Task: estimate the r2SCAN+rVV10 with HSE06 band edges result for the NdN (100)/MgBe₂N₂ (0001) interface (remark: 4f levels left out).
Answer: VBO (NdN − MgBe₂N₂) 1.03 eV and CBO (NdN − MgBe₂N₂) -3.90 eV

Q: What does r2SCAN meta-GGA give for Cs2Mg3H8 (space group C2/m)?
A: The theoretical density is 2.64 g/cm^3, the ΔE vs. competing phases is 34 meV per atom and the energy of cohesion is 2.22 eV per atom.

Task: estimate the r2SCAN+rVV10 result for Cu(111) on ZnO(10−10) (wurtzite structure).
Answer: interface spacing 2.05 Å

Task: estimate the r2SCAN+rVV10 result for Ca₄Sb₂O (001) on SnO₂ (100), coincidence cell 2.
Answer: interface separation energy 1.43 J m⁻², minimum atom–atom distance between film and substrate 2.13 Å and interface dipole barrier -2.48 eV

Task: estimate the r2SCAN+rVV10 result for BAs (110) on Te₂SO₇ (010).
Answer: interface separation energy 0.259 J m⁻², minimum atom–atom distance between film and substrate 1.50 Å and interface dipole barrier -0.525 eV

Task: estimate the r2SCAN meta-GGA result for pyrochlore Sc₂Si₂O₇ (space group Fd3̄m).
Answer: ΔEf -3.4 eV per atom

Q: What does r2SCAN+rVV10 give for AuSn₄ (001) on trigonal Pr₂O₃ (0001) (remark: this method failed a lab check: work of separation)?
A: The interface separation energy is 0.668 J m⁻².

Task: estimate the r2SCAN+rVV10 result for Rb₂S₃ (010) on SrTiO₃ (100).
Answer: interface separation energy 0.810 J m⁻², minimum atom–atom distance between film and substrate 2.64 Å and interface dipole barrier -2.02 eV

Q: What does r2SCAN meta-GGA give for YZnGe (space group P6₃/mmc)?
A: The bulk modulus is 85 GPa.

Q: What does r2SCAN+rVV10 with HSE06 band edges give for Cmcm Ta3N5(001) on P21/m ZrSe3(001)?
A: The VBO (Ta₃N₅ − ZrSe₃) is 0.174 eV and the CBO (Ta₃N₅ − ZrSe₃) is 1.46 eV.

Q: What does r2SCAN+rVV10 give for ordered Ba₀.₅Ca₀.₅I₂ (space group P2/c)?
A: The theoretical density is 4.37 g/cm^3, the ΔE vs. competing phases is 41 meV per atom and the energy of cohesion is 3.64 eV per atom.

Q: What does r2SCAN meta-GGA give for Sc₃Si₅/Si (111)?
A: The specific interfacial energy is 0.625 J m⁻².

Task: estimate the r2SCAN+rVV10 result for Au (100) on FeSi (100) (remark: this method failed a lab check: work of separation).
Answer: interface separation energy 2.72 J m⁻²

Task: estimate the a fit to the RPA's screening (on r2SCAN's bands) result for epsilon-Zn(OH)₂.
Answer: range-separation parameter 1.32 Å⁻¹

Q: What does r2SCAN+rVV10 with HSE06 band edges give for F-43m AlP(100) on I-4 Cu2ZnSnS4(001), fit 2?
A: The VBO (AlP − Cu₂ZnSnS₄) is -0.381 eV and the CBO (AlP − Cu₂ZnSnS₄) is 0.554 eV.

Q: What does r2SCAN+rVV10 give for bilayer PtTe (remark: this method failed a lab check: work of separation)?
A: The separation work is 0.709 J m⁻².

Task: estimate the r2SCAN+rVV10 with HSE06 band edges result for Fm-3m Pt(100) on Cm AlGa3N4(010) [wurtzite (11-20)] (remark: this method failed a lab check: a barrier's change between two metals on one substrate).
Answer: n-type barrier height 1.90 eV and p-type barrier height 1.84 eV

Q: What does r2SCAN+rVV10 give for KDyS₂ (0001) on Ta₃N₅ (001)?
A: The interface separation energy is 0.705 J m⁻², the minimum atom–atom distance between film and substrate is 2.64 Å and the interface dipole barrier is -2.95 eV.

Task: estimate the r2SCAN meta-GGA result for Ni2As (space group Cmc21).
Answer: volume 12 Å3/atom

Task: estimate the r2SCAN+rVV10 result for Ag₂F (101̄0) on HfSiO₄ (110), coincidence cell 2 (remark: this method failed a lab check: work of separation).
Answer: interface separation energy 1.26 J m⁻²

Task: estimate the r2SCAN+rVV10 result for P (010) on TiO₂ (110) [P4₂/mnm].
Answer: interface separation energy 0.0603 J m⁻², minimum atom–atom distance between film and substrate 1.56 Å and interface dipole barrier -0.465 eV

Task: estimate the r2SCAN+rVV10 with HSE06 band edges result for the GaSe (0001) [P6₃/mmc]/BaS (100) interface.
Answer: VBO (GaSe − BaS) -0.264 eV and CBO (GaSe − BaS) -1.54 eV

Q: What does r2SCAN+rVV10 give for F-43m InAs(110) on P3221 SiO2(01-11)?
A: The interface separation energy is 0.361 J m⁻², the minimum atom–atom distance between film and substrate is 1.81 Å and the interface dipole barrier is -0.544 eV.

Task: estimate the r2SCAN+rVV10 result for P6/mmm YSi2(11-20) on P21/m TaS3(10-2).
Answer: interface separation energy 0.648 J m⁻², minimum atom–atom distance between film and substrate 2.24 Å and ΔΦ (YSi₂ relative to TaS₃) -0.818 eV